Calculated properties

(100)-oriented Ag$_{3}$PTe$_{4}$ surface (space group Pmn2$_{1}$), film 13.0 angstroms in thickness by HSE06 hybrid DFT → calculated lowest direct band-gap energy E$_{dir}$ 1.393 eV
(010)-oriented ZnBeSe$_{2}$ surface (space group Pmc2$_{1}$), film 13.2 angstroms in thickness by HSE06 hybrid DFT → calculated lowest direct band-gap energy E$_{dir}$ 3.396 eV
(010)-oriented AuSr$_{2}$N surface (space group P2$_{1}$/m), film 7.8 angstroms in thickness by HSE06 hybrid DFT (remark: doubtful: the gap is so narrow that the bands may be crossed or inverted) → calculated lowest direct band-gap energy E$_{dir}$ 0.040 eV
(100)-oriented TiZnBaSe$_{4}$ surface (space group P4/nbm), film 12.2 angstroms in thickness by HSEsol+SOC → calculated lowest direct band-gap energy E$_{dir}$ 2.742 eV
(100)-oriented Fr$_{4}$OCl$_{2}$ surface (space group I4/mmm), film 8.7 angstroms in thickness by HSE06 hybrid DFT → calculated lowest direct band-gap energy E$_{dir}$ 1.048 eV
(111)-oriented SnRa$_{2}$ surface (space group Fm-3m), film 14.7 angstroms in thickness by HSE06 hybrid DFT → calculated lowest direct band-gap energy E$_{dir}$ 0.740 eV
ordered In$_{0.25}$Al$_{0.75}$As (space group P3m1) by HLE16 → calculated lowest direct band-gap energy E$_{dir}$ 1.312 eV
MgZn2SSe2 (space group Imm2), (100) surface, 9.9 Å film by N12 → calculated lowest direct band-gap energy E$_{dir}$ 2.274 eV